Relaxed structures from a DFT study of ZrCp(NMe2)3 adsorbed on fluorinated anatase TiO2(101), with 5.2 terminal F and 5.2 bridging F per nm²

They can include metastable forms and reference structures, such as a clean host or a free molecule. Learned potentials proposed many of the starting structures, and made any amorphous part.

A slab (C11F24H23N3O84Ti48Zr), relaxed in r2SCAN+rVV10 with the first 42 atoms held:
194
Lattice="11.3252 0 0 0 10.2475 0 0 0 39" pbc="T T F"
F 3.767 3.546 5.002
F 7.538 3.544 5.002
F 11.314 3.545 5
F 1.879 8.669 5.002
F 5.65 8.667 5.001
F 9.429 8.669 5.001
F 3.764 1.224 6.089
F 7.542 1.224 6.09
F 11.317 1.224 6.089
F 1.877 6.347 6.089
F 5.652 6.347 6.089
F 9.429 6.348 6.089
Ti 3.766 3.128 6.697
Ti 7.542 3.128 6.697
Ti 11.317 3.127 6.695
Ti 1.878 8.25 6.697
Ti 5.652 8.25 6.696
Ti 9.428 8.251 6.696
O 1.878 3.411 6.979
O 5.653 3.412 6.982
O 9.428 3.411 6.98
O 3.765 8.535 6.982
O 7.541 8.535 6.98
O 11.316 8.536 6.98
O 3.765 4.921 7.495
O 7.541 4.921 7.494
O 11.316 4.92 7.494
O 1.878 10.044 7.495
O 5.653 10.044 7.493
O 9.428 10.045 7.494
Ti 3.766 0.142 7.724
Ti 7.541 0.141 7.724
Ti 11.317 0.142 7.724
Ti 1.879 5.265 7.725
Ti 5.654 5.265 7.725
Ti 9.43 5.266 7.725
O 3.767 1.957 8.402
O 7.542 1.957 8.403
O 11.316 1.958 8.403
O 1.879 7.081 8.402
O 5.655 7.081 8.403
O 9.43 7.081 8.403
O 1.878 4.924 9.572
O 5.653 4.924 9.573
O 9.429 4.924 9.572
O 3.767 10.047 9.573
O 7.54 10.046 9.573
O 11.316 10.047 9.572
Ti 3.765 1.677 10.265
Ti 7.542 1.677 10.265
Ti 11.316 1.677 10.265
Ti 1.878 6.802 10.265
Ti 5.654 6.805 10.266
Ti 9.429 6.802 10.266
O 1.879 2.024 10.462
O 5.654 2.024 10.463
O 9.429 2.024 10.463
O 3.767 7.149 10.463
O 7.541 7.149 10.464
O 11.316 7.148 10.463
O 3.767 3.505 11.042
O 7.541 3.505 11.042
O 11.316 3.505 11.044
O 1.879 8.63 11.043
O 5.654 8.629 11.048
O 9.428 8.63 11.044
Ti 1.878 3.858 11.211
Ti 5.654 3.857 11.203
Ti 9.429 3.858 11.211
Ti 3.765 8.983 11.214
Ti 7.542 8.983 11.214
Ti 11.316 8.982 11.214
O 3.765 0.591 11.912
O 7.543 0.59 11.913
O 11.316 0.591 11.912
O 1.881 5.715 11.911
O 5.654 5.713 11.912
O 9.427 5.715 11.911
O 1.881 3.555 13.107
O 5.654 3.55 13.107
O 9.426 3.555 13.107
O 3.763 8.68 13.114
O 7.544 8.68 13.114
O 11.316 8.677 13.108
Ti 3.765 0.288 13.774
Ti 7.542 0.288 13.774
Ti 11.316 0.287 13.774
Ti 1.878 5.414 13.772
Ti 5.654 5.419 13.771
Ti 9.429 5.414 13.772
O 1.88 0.642 13.975
O 5.654 0.649 13.963
O 9.427 0.642 13.975
O 3.767 5.769 13.977
O 7.54 5.769 13.977
O 11.316 5.771 13.968
O 3.768 2.119 14.569
O 7.539 2.119 14.569
O 11.316 2.117 14.569
O 1.881 7.243 14.572
O 5.654 7.241 14.566
O 9.427 7.243 14.572
Ti 1.879 2.466 14.728
Ti 5.654 2.469 14.706
Ti 9.429 2.466 14.728
Ti 3.766 7.591 14.737
Ti 7.541 7.591 14.737
Ti 11.316 7.59 14.735
O 5.654 4.343 15.437
O 1.873 4.352 15.437
O 9.434 4.352 15.437
O 11.316 9.473 15.437
O 3.788 9.482 15.451
O 7.519 9.482 15.451
O 1.89 2.196 16.63
O 5.654 2.18 16.647
O 9.417 2.196 16.631
O 3.772 7.325 16.64
O 7.535 7.325 16.64
O 11.316 7.32 16.633
Ti 1.871 4.031 17.251
Ti 9.437 4.031 17.252
Ti 5.654 4.073 17.255
Ti 3.762 9.155 17.264
Ti 7.545 9.155 17.264
Ti 11.316 9.153 17.255
O 3.761 4.378 17.513
O 7.546 4.377 17.514
O 11.316 4.384 17.508
O 1.881 9.509 17.497
O 9.425 9.509 17.497
O 5.654 9.505 17.575
O 11.316 0.758 18.039
O 5.654 5.887 18.039
O 3.774 0.759 18.088
O 7.533 0.759 18.088
O 1.877 5.883 18.056
O 9.43 5.883 18.056
Ti 5.654 1.096 18.236
Ti 1.871 1.048 18.296
Ti 9.435 1.049 18.296
Ti 3.75 6.164 18.309
Ti 7.557 6.164 18.309
Ti 11.316 6.176 18.317
F 1.848 2.949 18.925
F 9.46 2.949 18.925
F 5.653 2.994 18.918
F 3.707 8.068 18.939
F 7.6 8.068 18.939
F 11.316 8.079 18.931
F 1.857 0.625 20.019
F 9.45 0.626 20.019
F 3.788 5.745 20.029
F 7.519 5.745 20.029
F 11.316 5.76 20.033
F 5.652 0.812 20.115
H 5.653 8.416 20.154
H 2.764 2.815 21.007
H 8.529 2.822 20.999
H 4.524 2.989 20.952
H 6.769 2.994 20.957
C 5.655 8.431 21.229
C 3.679 2.776 21.608
C 7.618 2.782 21.607
H 3.485 8.448 21.704
H 7.826 8.455 21.698
C 6.804 8.459 22.048
C 4.508 8.455 22.051
N 3.819 1.502 22.269
N 7.483 1.507 22.268
H 3.608 3.596 22.342
H 7.693 3.601 22.341
Zr 5.653 0.465 22.377
H 1.761 1.129 22.415
H 9.543 1.142 22.41
C 8.652 1.19 23.049
C 2.653 1.181 23.052
C 4.947 8.52 23.393
C 6.369 8.523 23.391
H 2.773 0.225 23.563
H 8.537 0.232 23.558
H 5.648 3.047 23.62
H 2.467 1.955 23.815
H 8.837 1.962 23.812
H 4.311 8.549 24.265
H 7.007 8.554 24.261
N 5.653 1.097 24.428
C 5.65 2.534 24.582
H 4.765 2.869 25.144
H 6.535 2.872 25.142
H 5.658 9.634 25.65
C 5.655 0.471 25.721
H 4.775 0.776 26.309
H 6.536 0.78 26.307

A slab (C11F24H23N3O84Ti48Zr), relaxed in r2SCAN+rVV10 with the first 42 atoms held:
194
Lattice="11.3252 0 0 0 10.2475 0 0 0 39" pbc="T T F"
F 3.767 3.546 5.002
F 7.538 3.544 5.002
F 11.314 3.545 5
F 1.879 8.669 5.002
F 5.65 8.667 5.001
F 9.429 8.669 5.001
F 3.764 1.224 6.089
F 7.542 1.224 6.09
F 11.317 1.224 6.089
F 1.877 6.347 6.089
F 5.652 6.347 6.089
F 9.429 6.348 6.089
Ti 3.766 3.128 6.697
Ti 7.542 3.128 6.697
Ti 11.317 3.127 6.695
Ti 1.878 8.25 6.697
Ti 5.652 8.25 6.696
Ti 9.428 8.251 6.696
O 1.878 3.411 6.979
O 5.653 3.412 6.982
O 9.428 3.411 6.98
O 3.765 8.535 6.982
O 7.541 8.535 6.98
O 11.316 8.536 6.98
O 3.765 4.921 7.495
O 7.541 4.921 7.494
O 11.316 4.92 7.494
O 1.878 10.044 7.495
O 5.653 10.044 7.493
O 9.428 10.045 7.494
Ti 3.766 0.142 7.724
Ti 7.541 0.141 7.724
Ti 11.317 0.142 7.724
Ti 1.879 5.265 7.725
Ti 5.654 5.265 7.725
Ti 9.43 5.266 7.725
O 3.767 1.957 8.402
O 7.542 1.957 8.403
O 11.316 1.958 8.403
O 1.879 7.081 8.402
O 5.655 7.081 8.403
O 9.43 7.081 8.403
O 1.878 4.923 9.572
O 5.652 4.924 9.574
O 9.428 4.924 9.572
O 3.768 10.047 9.573
O 7.54 10.046 9.572
O 11.317 10.048 9.571
Ti 3.765 1.677 10.266
Ti 7.54 1.678 10.266
Ti 11.316 1.678 10.265
Ti 1.88 6.803 10.266
Ti 5.654 6.802 10.267
Ti 9.43 6.802 10.266
O 1.878 2.025 10.462
O 5.652 2.025 10.464
O 9.427 2.024 10.463
O 3.768 7.149 10.463
O 7.541 7.149 10.464
O 11.317 7.148 10.463
O 3.766 3.505 11.044
O 7.539 3.505 11.042
O 11.316 3.506 11.043
O 1.881 8.63 11.04
O 5.654 8.629 11.045
O 9.429 8.63 11.041
Ti 1.878 3.859 11.21
Ti 5.652 3.858 11.21
Ti 9.428 3.858 11.21
Ti 3.767 8.983 11.214
Ti 7.542 8.983 11.211
Ti 11.317 8.982 11.212
O 3.763 0.589 11.913
O 7.537 0.59 11.911
O 11.316 0.591 11.909
O 1.886 5.715 11.91
O 5.656 5.712 11.916
O 9.427 5.715 11.91
O 1.878 3.556 13.107
O 5.651 3.551 13.113
O 9.423 3.554 13.104
O 3.768 8.677 13.113
O 7.544 8.679 13.111
O 11.32 8.678 13.102
Ti 3.762 0.287 13.776
Ti 7.538 0.29 13.774
Ti 11.314 0.288 13.771
Ti 1.883 5.416 13.774
Ti 5.655 5.412 13.777
Ti 9.432 5.414 13.772
O 1.876 0.645 13.973
O 5.649 0.645 13.971
O 9.425 0.644 13.967
O 3.771 5.768 13.979
O 7.542 5.768 13.979
O 11.319 5.769 13.964
O 3.765 2.118 14.571
O 7.534 2.119 14.566
O 11.313 2.118 14.57
O 1.885 7.244 14.566
O 5.656 7.242 14.569
O 9.43 7.243 14.566
Ti 1.875 2.472 14.724
Ti 5.649 2.467 14.721
Ti 9.425 2.466 14.724
Ti 3.77 7.593 14.738
Ti 7.544 7.594 14.728
Ti 11.319 7.589 14.73
O 5.658 4.34 15.449
O 9.442 4.349 15.433
O 1.885 4.357 15.438
O 3.768 9.477 15.447
O 7.528 9.482 15.447
O 11.306 9.47 15.429
O 1.886 2.204 16.625
O 9.399 2.193 16.623
O 0.005 7.317 16.622
O 3.777 7.322 16.646
O 7.54 7.326 16.633
O 5.649 2.176 16.655
Ti 11.31 9.153 17.248
Ti 1.886 4.038 17.259
Ti 5.656 4.046 17.269
Ti 9.447 4.033 17.25
Ti 3.756 9.155 17.266
Ti 7.535 9.16 17.264
O 0.005 4.373 17.514
O 3.773 4.389 17.517
O 7.549 4.365 17.518
O 1.874 9.496 17.501
O 5.646 9.521 17.525
O 9.415 9.498 17.506
O 11.306 0.767 17.967
O 9.443 5.888 18.002
O 3.753 0.75 18.093
O 7.529 0.753 18.119
O 1.887 5.887 18.064
O 5.667 5.872 18.071
Ti 1.86 1.056 18.27
Ti 5.642 1.073 18.264
Ti 9.438 1.05 18.278
Ti -0.001 6.176 18.306
Ti 3.767 6.177 18.316
Ti 7.565 6.165 18.273
F 1.91 2.952 18.925
F 5.633 2.958 18.943
F 9.466 2.953 18.917
F 3.77 8.085 18.949
F 7.527 8.07 18.929
F 11.303 8.079 18.922
F 1.725 0.645 19.985
F 9.523 0.645 20.006
F 3.785 5.783 20.044
F 7.643 5.755 20.003
F 11.284 5.769 20.021
F 5.581 0.68 20.101
H 7.57 2.93 20.39
H 6.489 7.357 21.013
H 5.81 4.528 21.071
H 8.58 8.455 21.115
H 7.863 1.5 21.373
C 7.582 2.571 21.424
H 3.143 9.73 21.377
H 3.037 2.154 21.514
H 5.015 8.182 21.545
C 6.056 7.984 21.798
H 8.408 3.067 21.95
C 8.221 8.929 22.038
N 6.814 9.199 21.963
N 6.303 2.75 22.074
C 5.857 4.121 22.085
C 3.403 0.079 22.238
H 8.798 9.837 22.209
C 3.341 1.493 22.312
Zr 5.779 0.834 22.418
H 4.866 4.199 22.528
H 6.551 4.756 22.655
H 6.082 7.369 22.716
H 8.444 8.216 22.853
C 3.863 9.843 23.486
C 3.764 1.878 23.604
H 4.012 8.806 23.747
H 3.848 2.887 23.974
H 7.851 2.581 24.105
N 7.03 0.661 24.178
C 4.082 0.709 24.329
H 9.043 1.283 24.34
C 8.023 1.62 24.586
H 6.326 9.005 24.7
H 8.07 9.222 24.896
C 7.093 9.724 24.989
H 4.447 0.675 25.344
H 8.002 1.761 25.678
H 6.969 9.967 26.055

A slab (C11F24H23N3O84Ti48Zr), relaxed in r2SCAN+rVV10 with the first 42 atoms held:
194
Lattice="11.3252 0 0 0 10.2475 0 0 0 39" pbc="T T F"
F 3.767 3.546 5.002
F 7.538 3.544 5.002
F 11.314 3.545 5
F 1.879 8.669 5.002
F 5.65 8.667 5.001
F 9.429 8.669 5.001
F 3.764 1.224 6.089
F 7.542 1.224 6.09
F 11.317 1.224 6.089
F 1.877 6.347 6.089
F 5.652 6.347 6.089
F 9.429 6.348 6.089
Ti 3.766 3.128 6.697
Ti 7.542 3.128 6.697
Ti 11.317 3.127 6.695
Ti 1.878 8.25 6.697
Ti 5.652 8.25 6.696
Ti 9.428 8.251 6.696
O 1.878 3.411 6.979
O 5.653 3.412 6.982
O 9.428 3.411 6.98
O 3.765 8.535 6.982
O 7.541 8.535 6.98
O 11.316 8.536 6.98
O 3.765 4.921 7.495
O 7.541 4.921 7.494
O 11.316 4.92 7.494
O 1.878 10.044 7.495
O 5.653 10.044 7.493
O 9.428 10.045 7.494
Ti 3.766 0.142 7.724
Ti 7.541 0.141 7.724
Ti 11.317 0.142 7.724
Ti 1.879 5.265 7.725
Ti 5.654 5.265 7.725
Ti 9.43 5.266 7.725
O 3.767 1.957 8.402
O 7.542 1.957 8.403
O 11.316 1.958 8.403
O 1.879 7.081 8.402
O 5.655 7.081 8.403
O 9.43 7.081 8.403
O 1.878 4.924 9.571
O 5.653 4.924 9.572
O 9.428 4.924 9.572
O 3.766 10.048 9.571
O 7.54 10.048 9.572
O 11.316 10.048 9.571
Ti 3.766 1.678 10.265
Ti 7.541 1.677 10.265
Ti 11.315 1.678 10.265
Ti 1.878 6.803 10.265
Ti 5.654 6.802 10.266
Ti 9.428 6.801 10.266
O 1.878 2.024 10.464
O 5.653 2.024 10.464
O 9.428 2.024 10.465
O 3.766 7.148 10.464
O 7.541 7.147 10.464
O 11.316 7.148 10.464
O 3.766 3.507 11.039
O 7.541 3.506 11.04
O 11.316 3.507 11.039
O 1.878 8.631 11.038
O 5.654 8.63 11.039
O 9.428 8.63 11.039
Ti 1.878 3.858 11.212
Ti 5.654 3.858 11.215
Ti 9.428 3.858 11.215
Ti 3.766 8.981 11.213
Ti 7.541 8.982 11.216
Ti 11.315 8.982 11.215
O 3.766 0.591 11.91
O 7.541 0.59 11.911
O 11.316 0.59 11.911
O 1.878 5.715 11.909
O 5.654 5.714 11.911
O 9.428 5.714 11.911
O 1.878 3.557 13.104
O 5.653 3.556 13.107
O 9.428 3.556 13.107
O 3.766 8.679 13.104
O 7.54 8.679 13.106
O 11.317 8.679 13.105
Ti 3.766 0.29 13.772
Ti 7.541 0.288 13.775
Ti 11.315 0.289 13.774
Ti 1.877 5.418 13.772
Ti 5.654 5.413 13.775
Ti 9.428 5.412 13.774
O 1.878 0.645 13.973
O 5.653 0.643 13.975
O 9.428 0.644 13.974
O 3.765 5.768 13.971
O 7.541 5.766 13.974
O 11.315 5.768 13.973
O 3.766 2.121 14.56
O 7.54 2.121 14.56
O 11.315 2.121 14.56
O 1.877 7.245 14.561
O 5.653 7.245 14.56
O 9.428 7.244 14.56
Ti 1.878 2.47 14.727
Ti 5.654 2.468 14.734
Ti 9.428 2.467 14.737
Ti 3.766 7.589 14.733
Ti 7.541 7.589 14.739
Ti 11.313 7.591 14.736
O 1.878 4.358 15.435
O 5.652 4.353 15.441
O 9.428 4.352 15.441
O 3.766 9.473 15.433
O 7.544 9.473 15.439
O 11.31 9.474 15.437
O 1.875 2.205 16.621
O 5.657 2.198 16.627
O 9.425 2.197 16.629
O 3.768 7.318 16.629
O 7.54 7.316 16.628
O 11.313 7.319 16.63
Ti 1.877 4.049 17.256
Ti 5.654 4.034 17.262
Ti 9.424 4.034 17.262
Ti 7.542 9.148 17.26
Ti 3.769 9.159 17.252
Ti 11.313 9.158 17.259
O 3.766 4.382 17.517
O 7.539 4.371 17.524
O 11.313 4.378 17.521
O 1.877 9.501 17.501
O 5.655 9.493 17.508
O 9.427 9.492 17.52
O 3.769 0.76 18.025
O 7.541 0.757 18.042
O 11.312 0.761 18.037
O 9.425 5.884 18.049
O 1.877 5.884 18.054
O 5.653 5.884 18.052
Ti 5.658 1.043 18.291
Ti 9.426 1.043 18.304
Ti 1.881 1.052 18.264
Ti 3.769 6.174 18.305
Ti 7.539 6.168 18.324
Ti 11.309 6.175 18.306
F 5.638 2.941 18.931
F 9.43 2.947 18.929
F 1.888 2.961 18.918
F 0.006 8.081 18.93
F 3.751 8.084 18.927
F 7.536 8.068 18.931
F 5.644 0.61 20.01
F 9.431 0.635 20.026
F 1.885 0.66 19.991
F 7.538 5.75 20.036
F 3.768 5.785 20.034
F 11.306 5.775 20.031
H 0.051 2.719 20.656
H 1.889 4.37 21.038
H 1.602 8.662 21.111
H 4.042 8.996 21.186
H 4.017 1.938 21.645
C 0.081 2.472 21.724
H 11.144 1.416 21.821
H 4.894 3.404 22.081
C 1.771 4.127 22.101
H 5.671 1.807 22.224
H 10.623 3.078 22.206
C 1.545 8.944 22.17
N 1.382 2.749 22.275
C 3.921 9.179 22.262
H 0.582 9.439 22.322
C 4.735 2.357 22.371
H 1.002 4.812 22.491
N 2.646 9.801 22.535
H 2.717 4.335 22.603
H 4.747 9.81 22.591
H 1.551 8.01 22.754
H 4.002 8.202 22.763
Zr 2.413 1.399 23.503
N 4.24 2.236 23.739
H 10.932 0.331 24.48
H 5.357 3.833 24.53
H 6.134 2.252 24.652
C 5.164 2.766 24.706
C 0.477 0.742 24.971
H 0.047 2.928 24.989
C 0.708 2.112 25.242
H 1.709 9.182 25.397
C 1.584 0.005 25.458
H 4.773 2.65 25.716
C 1.962 2.223 25.883
C 2.505 0.922 26.015
H 2.43 3.143 26.2
H 3.459 0.671 26.453

A slab (C11F24H23N3O84Ti48Zr), relaxed in r2SCAN+rVV10 with the first 42 atoms held:
194
Lattice="11.3252 0 0 0 10.2475 0 0 0 39" pbc="T T F"
F 3.767 3.546 5.002
F 7.538 3.544 5.002
F 11.314 3.545 5
F 1.879 8.669 5.002
F 5.65 8.667 5.001
F 9.429 8.669 5.001
F 3.764 1.224 6.089
F 7.542 1.224 6.09
F 11.317 1.224 6.089
F 1.877 6.347 6.089
F 5.652 6.347 6.089
F 9.429 6.348 6.089
Ti 3.766 3.128 6.697
Ti 7.542 3.128 6.697
Ti 11.317 3.127 6.695
Ti 1.878 8.25 6.697
Ti 5.652 8.25 6.696
Ti 9.428 8.251 6.696
O 1.878 3.411 6.979
O 5.653 3.412 6.982
O 9.428 3.411 6.98
O 3.765 8.535 6.982
O 7.541 8.535 6.98
O 11.316 8.536 6.98
O 3.765 4.921 7.495
O 7.541 4.921 7.494
O 11.316 4.92 7.494
O 1.878 10.044 7.495
O 5.653 10.044 7.493
O 9.428 10.045 7.494
Ti 3.766 0.142 7.724
Ti 7.541 0.141 7.724
Ti 11.317 0.142 7.724
Ti 1.879 5.265 7.725
Ti 5.654 5.265 7.725
Ti 9.43 5.266 7.725
O 3.767 1.957 8.402
O 7.542 1.957 8.403
O 11.316 1.958 8.403
O 1.879 7.081 8.402
O 5.655 7.081 8.403
O 9.43 7.081 8.403
O 1.879 4.923 9.572
O 5.654 4.92 9.569
O 9.428 4.921 9.568
O 11.319 10.05 9.569
O 3.765 10.05 9.57
O 7.541 10.053 9.563
Ti 3.767 1.674 10.265
Ti 7.541 1.687 10.264
Ti 11.317 1.675 10.265
Ti 1.88 6.796 10.265
Ti 5.653 6.798 10.267
Ti 9.431 6.798 10.267
O 1.88 2.02 10.469
O 5.651 2.027 10.462
O 9.432 2.025 10.463
O 3.765 7.14 10.469
O 7.542 7.14 10.47
O 11.319 7.14 10.469
O 3.765 3.507 11.036
O 7.541 3.51 11.043
O 11.32 3.507 11.033
O 1.88 8.632 11.02
O 5.651 8.631 11.02
O 9.434 8.632 11.02
Ti 1.879 3.855 11.226
Ti 5.65 3.86 11.22
Ti 9.434 3.857 11.221
Ti 3.766 8.976 11.221
Ti 7.542 8.983 11.203
Ti 11.319 8.977 11.219
O 3.77 0.585 11.915
O 7.539 0.607 11.892
O 11.319 0.586 11.912
O 1.881 5.711 11.917
O 5.643 5.705 11.908
O 9.445 5.707 11.906
O 1.879 3.548 13.108
O 5.638 3.551 13.113
O 9.444 3.551 13.105
O 0.011 8.671 13.098
O 3.75 8.67 13.099
O 7.54 8.707 13.06
Ti 3.766 0.277 13.779
Ti 7.542 0.302 13.756
Ti 11.32 0.281 13.777
Ti 1.882 5.399 13.782
Ti 5.657 5.4 13.781
Ti 9.431 5.399 13.777
O 7.544 5.743 13.938
O 1.881 0.636 13.983
O 5.65 0.643 13.984
O 9.435 0.646 13.969
O 3.766 5.738 13.994
O 11.323 5.739 13.994
O 7.539 2.131 14.534
O 5.645 7.25 14.475
O 9.441 7.247 14.487
O 3.768 2.113 14.568
O 11.32 2.114 14.566
O 1.883 7.228 14.583
Ti 5.654 2.468 14.749
Ti 9.43 2.461 14.748
Ti 3.777 7.567 14.746
Ti 7.544 7.573 14.691
Ti 11.313 7.569 14.743
Ti 1.881 2.458 14.759
O 1.891 4.341 15.447
O -0.001 9.447 15.431
O 3.756 9.44 15.433
O 7.556 9.491 15.392
O 5.689 4.367 15.473
O 9.399 4.358 15.459
O 7.52 7.304 16.486
O 1.88 2.198 16.631
O 5.665 2.196 16.629
O 9.407 2.183 16.612
O 3.862 7.271 16.638
O 11.249 7.279 16.628
Ti 7.546 9.021 17.171
Ti 5.722 4.016 17.298
Ti 9.373 4.018 17.283
Ti 1.88 4.07 17.279
Ti 3.779 9.141 17.264
Ti 11.311 9.138 17.261
O 3.799 4.42 17.532
O 11.297 4.42 17.498
O 1.882 9.45 17.517
O 9.414 9.446 17.49
O 5.678 9.452 17.477
O 7.546 4.257 17.606
O 3.772 0.719 18
O 7.544 0.74 18.03
O 11.315 0.715 18.007
O 1.885 5.908 18.009
Ti 1.88 1.023 18.275
Ti 5.69 0.988 18.273
Ti 9.401 0.988 18.286
O 9.356 5.827 18.29
Ti 3.732 6.163 18.328
Ti 11.24 6.156 18.319
O 5.752 5.769 18.429
F 7.558 7.897 18.825
F 5.604 2.867 18.936
F 9.566 2.863 18.894
F 1.875 2.96 18.902
F 3.805 8.083 18.925
F 11.278 8.071 18.925
Ti 7.514 5.94 19.025
F 5.655 0.508 19.981
F 9.401 0.541 20
F 1.881 0.662 19.996
F 0.128 5.789 20.04
F 3.564 5.841 20.067
F 7.937 4.468 20.182
H 8.984 7.971 20.491
H 4.872 4.232 20.741
H 6.437 8.563 20.694
H 10.179 3.88 20.836
N 7.349 6.652 20.984
H 5.319 7.214 20.989
C 8.683 7.242 21.25
C 6.29 7.634 21.248
H 6.4 2.111 21.332
H 9.459 6.465 21.289
H 10.4 2.352 21.696
C 5.251 3.978 21.714
C 10.351 3.444 21.814
C 6.043 2.851 22.03
H 0.009 3.783 22.169
H 8.667 7.758 22.211
H 6.288 7.877 22.317
Zr 7.536 4.842 22.413
N 9.312 3.829 22.746
C 5.034 4.712 22.902
H 4.458 5.622 22.98
C 6.312 2.882 23.414
H 9.922 6.069 23.802
H 6.907 2.164 23.958
H 9.577 2.166 24.024
C 5.698 4.037 23.954
N 7.824 6.148 24.031
C 9.567 3.265 24.056
H 10.55 3.585 24.431
C 9.167 6.534 24.435
H 9.304 7.625 24.392
H 5.844 6.629 24.583
H 8.816 3.586 24.78
H 7.016 7.926 24.826
C 6.871 6.836 24.876
H 5.731 4.34 24.989
H 9.363 6.234 25.476
H 6.992 6.554 25.934

A slab (C11F24H23N3O84Ti48Zr), relaxed in r2SCAN+rVV10 with the first 42 atoms held:
194
Lattice="11.3252 0 0 0 10.2475 0 0 0 39" pbc="T T F"
F 3.767 3.546 5.002
F 7.538 3.544 5.002
F 11.314 3.545 5
F 1.879 8.669 5.002
F 5.65 8.667 5.001
F 9.429 8.669 5.001
F 3.764 1.224 6.089
F 7.542 1.224 6.09
F 11.317 1.224 6.089
F 1.877 6.347 6.089
F 5.652 6.347 6.089
F 9.429 6.348 6.089
Ti 3.766 3.128 6.697
Ti 7.542 3.128 6.697
Ti 11.317 3.127 6.695
Ti 1.878 8.25 6.697
Ti 5.652 8.25 6.696
Ti 9.428 8.251 6.696
O 1.878 3.411 6.979
O 5.653 3.412 6.982
O 9.428 3.411 6.98
O 3.765 8.535 6.982
O 7.541 8.535 6.98
O 11.316 8.536 6.98
O 3.765 4.921 7.495
O 7.541 4.921 7.494
O 11.316 4.92 7.494
O 1.878 10.044 7.495
O 5.653 10.044 7.493
O 9.428 10.045 7.494
Ti 3.766 0.142 7.724
Ti 7.541 0.141 7.724
Ti 11.317 0.142 7.724
Ti 1.879 5.265 7.725
Ti 5.654 5.265 7.725
Ti 9.43 5.266 7.725
O 3.767 1.957 8.402
O 7.542 1.957 8.403
O 11.316 1.958 8.403
O 1.879 7.081 8.402
O 5.655 7.081 8.403
O 9.43 7.081 8.403
O 1.878 4.923 9.572
O 5.653 4.924 9.574
O 9.428 4.924 9.571
O 3.769 10.047 9.573
O 7.54 10.046 9.572
O 11.317 10.048 9.571
Ti 3.765 1.677 10.266
Ti 7.541 1.678 10.266
Ti 11.316 1.678 10.265
Ti 1.881 6.802 10.266
Ti 5.655 6.802 10.267
Ti 9.43 6.802 10.266
O 1.879 2.025 10.462
O 5.653 2.025 10.464
O 9.428 2.024 10.463
O 3.769 7.149 10.463
O 7.542 7.149 10.464
O 11.318 7.147 10.463
O 3.767 3.505 11.044
O 7.54 3.505 11.042
O 11.316 3.506 11.043
O 1.882 8.63 11.04
O 5.655 8.629 11.045
O 9.43 8.63 11.041
Ti 1.878 3.859 11.21
Ti 5.653 3.858 11.209
Ti 9.428 3.857 11.21
Ti 3.768 8.983 11.214
Ti 7.543 8.983 11.211
Ti 11.318 8.982 11.212
O 3.764 0.589 11.913
O 7.538 0.59 11.911
O 11.317 0.591 11.909
O 1.887 5.715 11.91
O 5.657 5.712 11.916
O 9.428 5.715 11.91
O 1.879 3.555 13.107
O 5.652 3.55 13.113
O 9.424 3.554 13.104
O 3.769 8.677 13.113
O 7.545 8.679 13.111
O 11.322 8.677 13.102
Ti 3.763 0.286 13.776
Ti 7.54 0.29 13.774
Ti 11.316 0.288 13.771
Ti 1.885 5.415 13.774
Ti 5.657 5.412 13.777
Ti 9.434 5.414 13.771
O 1.878 0.645 13.973
O 5.651 0.645 13.971
O 9.426 0.644 13.967
O 3.773 5.767 13.979
O 7.544 5.767 13.979
O 11.321 5.769 13.964
O 3.767 2.118 14.571
O 7.536 2.118 14.566
O 11.315 2.117 14.569
O 1.887 7.243 14.566
O 5.658 7.241 14.569
O 9.431 7.242 14.566
Ti 1.876 2.471 14.724
Ti 5.65 2.467 14.72
Ti 9.426 2.466 14.723
Ti 3.772 7.592 14.738
Ti 7.545 7.594 14.727
Ti 11.321 7.588 14.73
O 5.66 4.34 15.449
O 9.445 4.349 15.433
O 1.887 4.357 15.438
O 3.77 9.476 15.447
O 7.53 9.482 15.446
O 11.308 9.469 15.428
O 1.889 2.204 16.626
O 9.401 2.193 16.622
O 0.008 7.316 16.622
O 3.779 7.322 16.647
O 7.543 7.325 16.632
O 5.651 2.176 16.655
Ti 9.45 4.033 17.25
Ti 11.313 9.152 17.248
Ti 1.888 4.037 17.259
Ti 5.658 4.046 17.269
Ti 3.759 9.154 17.266
Ti 7.538 9.16 17.264
O 0.008 4.373 17.514
O 3.776 4.388 17.517
O 7.552 4.364 17.517
O 1.877 9.495 17.501
O 5.649 9.521 17.524
O 9.418 9.498 17.506
O 11.309 0.767 17.965
O 9.445 5.888 18.001
O 3.756 0.749 18.096
O 7.532 0.753 18.117
O 1.889 5.886 18.065
O 5.669 5.872 18.071
Ti 1.863 1.056 18.27
Ti 5.646 1.073 18.262
Ti 9.442 1.05 18.276
Ti 0.002 6.176 18.306
Ti 3.77 6.176 18.317
Ti 7.568 6.165 18.272
F 1.912 2.951 18.925
F 5.636 2.958 18.944
F 9.47 2.953 18.916
F 3.774 8.085 18.95
F 7.53 8.069 18.929
F 11.305 8.078 18.922
F 1.725 0.644 19.985
F 9.528 0.646 20.004
F 3.789 5.782 20.044
F 7.648 5.754 20.002
F 11.286 5.768 20.021
F 5.591 0.68 20.101
H 7.578 2.935 20.384
H 6.527 7.352 21.032
H 5.818 4.532 21.074
H 8.612 8.462 21.115
H 7.879 1.506 21.366
C 7.596 2.577 21.418
H 3.165 9.734 21.364
H 3.057 2.158 21.502
H 5.049 8.181 21.546
C 6.089 7.988 21.807
H 8.424 3.075 21.94
C 8.252 8.94 22.036
N 6.845 9.207 21.959
N 6.319 2.754 22.073
C 5.872 4.125 22.088
C 3.422 0.083 22.226
H 8.827 9.849 22.202
C 3.36 1.497 22.3
Zr 5.796 0.838 22.411
H 4.884 4.203 22.537
H 6.57 4.76 22.653
H 6.113 7.385 22.734
H 8.475 8.231 22.854
C 3.878 9.847 23.475
C 3.779 1.881 23.593
H 4.026 8.81 23.736
H 3.862 2.891 23.964
H 7.908 2.552 24.083
N 7.046 0.651 24.174
C 4.096 0.713 24.319
H 9.074 1.229 24.309
C 8.064 1.59 24.566
H 6.312 9.01 24.706
H 8.062 9.197 24.889
C 7.093 9.716 24.986
H 4.459 0.679 25.334
H 8.06 1.735 25.657
H 6.982 9.964 26.053
